First-principles data

r²SCAN+rVV10 gives C₁₀H₁₂CdN₄O₄ (P1̄) a ⟨V_Bader⟩(Cd) of 14.6 Å3, a ⟨V_Bader⟩(C) of 9.4 Å3, a ⟨V_Bader⟩(O) of 16.2 Å3, a ⟨V_Bader⟩(N) of 12.2 Å3 and a ⟨V_Bader⟩(H) of 5.7 Å3.

r²SCAN predicts that ScPd₈Cu₂ (C2/m) has a ⟨V_Bader⟩(Sc) of 9.6 Å3, a ⟨V_Bader⟩(Pd) of 16.1 Å3 and a ⟨V_Bader⟩(Cu) of 11.5 Å3.

r²SCAN predicts that YHfIr (Pnma) has a ⟨V_Bader⟩(Y) of 16.0 Å3, a ⟨V_Bader⟩(Hf) of 16.2 Å3 and a ⟨V_Bader⟩(Ir) of 33.9 Å3.

r²SCAN+rVV10 predicts that Mg(ClO2)2·6H2O (P42/nmc) has a ⟨V_Bader⟩(Mg) of 4.5 Å3, a ⟨V_Bader⟩(H) of 1.8 Å3, a ⟨V_Bader⟩(Cl) of 22.6 Å3 and a ⟨V_Bader⟩(O) of 18.1 Å3.

r²SCAN predicts that ScCoRh2B (P4/mmm) has a ⟨V_Bader⟩(Sc) of 10.1 Å3, a ⟨V_Bader⟩(Co) of 12.8 Å3, a ⟨V_Bader⟩(Rh) of 17.8 Å3 and a ⟨V_Bader⟩(B) of 6.6 Å3.

r²SCAN gives Zr₂NiZn (P4/mmm) a ⟨V_Bader⟩(Zr) of 15.7 Å3, a ⟨V_Bader⟩(Ni) of 18.7 Å3 and a ⟨V_Bader⟩(Zn) of 19.5 Å3.

r²SCAN+rVV10 gives C₁₂H₁₆AuNS (P1̄) a ⟨V_Bader⟩(N) of 16.4 Å3, a ⟨V_Bader⟩(H) of 6.6 Å3, a ⟨V_Bader⟩(Au) of 30.0 Å3, a ⟨V_Bader⟩(C) of 9.8 Å3 and a ⟨V_Bader⟩(S) of 25.9 Å3.

r²SCAN predicts that Co₂Rh₇ (P3̄1m) has a ⟨V_Bader⟩(Co) of 10.4 Å3 and a ⟨V_Bader⟩(Rh) of 14.1 Å3.

r²SCAN+rVV10 predicts that C₄H₁₂N₁₂Na₂O₆ (C2/m) has a ⟨V_Bader⟩(Na) of 8.2 Å3, a ⟨V_Bader⟩(C) of 6.4 Å3, a ⟨V_Bader⟩(O) of 19.0 Å3, a ⟨V_Bader⟩(N) of 12.9 Å3 and a ⟨V_Bader⟩(H) of 1.9 Å3.

r²SCAN+U predicts that AgCu(SeO₄)₂ (P1̄) has a ⟨V_Bader⟩(Ag) of 15.9 Å3, a ⟨V_Bader⟩(Cu) of 9.2 Å3, a ⟨V_Bader⟩(Se) of 8.4 Å3 and a ⟨V_Bader⟩(O) of 14.7 Å3.

r²SCAN+rVV10 predicts that Tc₂Cl₈F (C2/m) has a ⟨V_Bader⟩(Tc) of 11.9 Å3, a ⟨V_Bader⟩(Cl) of 29.2 Å3 and a ⟨V_Bader⟩(F) of 13.2 Å3.

r²SCAN gives La₂Ag₃Ga (Imm2) a ⟨V_Bader⟩(La) of 24.7 Å3, a ⟨V_Bader⟩(Ag) of 26.5 Å3 and a ⟨V_Bader⟩(Ga) of 23.2 Å3.